{"formula": "diamond cubic silicon", "sg": "Fd-3m", "case": "gold-hydrogen pair (Au_Si–H_i), charge +1, spin 1/2, about C1 symmetry, nucleus: Si with 4 Si at 2.34 to 2.36 Å, 6.05 Å from the atom with the most spin", "xc": "DD-PBE0 on HSE06 geometries", "net spin on the atom (in its Voronoi cell) [electrons]": 0.036}